{"compound": "ThSe₃ (thorium selenide)", "space_group": "No. 11", "method": "the learned potential PET-MAD", "energy above the convex hull of other compositions from a machine-learning potential [meV per atom]": 10, "ML-potential pressure P at the DFT lattice parameters [GPa]": 2.3}